Computed values

According to r2SCAN, Ag2HgSnS2Se2 [Fmm2, #42] has an a of 8.226 Å, a unit-cell parameter b of 8.458 Å, a lattice parameter c of 12.14 Å, a ρ_calc of 5.954 g/cm^3 and an avg. NN distance r_NN of 2.511 Å. According to PBEsol, full-Heusler NbFe2Al [Fm-3m] (-1% biaxial strain in the (110) plane) (remark: without LO-TO splitting) has a highest-frequency Γ mode without LO–TO splitting of 359 cm⁻¹.